First-principles data

## Au8PdMg2(001) surface (space group C2/m, #12), t_film = 12.4 Å
hybrid DFT (HSE06) results
work function: 4.67 eV

## Al4Cu3PdLa2 (space group C222, #21), silver substitutional on copper (4-fold site), 1 out of 9
DFT (r2SCAN) results
remark: doubtful: it includes the strain energy of another functional's geometry
substitution energy: 0.00 eV